Computed values

Q: What does PBEsol (partly with r2SCAN force constants) + T-matrix and Boltzmann transport give for beryllium at the gallium position in indium gallium zinc oxide in R3m (ordered host, 1×10²⁰ defects per cm³ in charge state -1, excluding free-carrier scattering) (remark: the same calculation in r2SCAN missed its lab check on dopants that give free carriers; the defect's scattering is probably a little low; the real, disordered material conducts heat much less well)?
A: The average rate of phonon scattering by defects at 1 THz is 0.39 ns⁻¹ and the average rate of phonon scattering by defects at 1.5 THz is 2.7 ns⁻¹.